First-principles data

Na3SbO (P-1), (001) surface by r²SCAN -> γ_surf 0.27 J m⁻²
KHf2N3 (I4/mmm), (213) surface by GGA-PBEsol -> γ_surf 1.56 J m⁻²
orthorhombic Cu7Ag (110) surface (Pmmm) by r²SCAN -> γ_surf 1.40 J m⁻²
tetragonal CaRh2Ga2 (001) surface (I4/mmm) by r²SCAN -> γ_surf 1.09 J m⁻²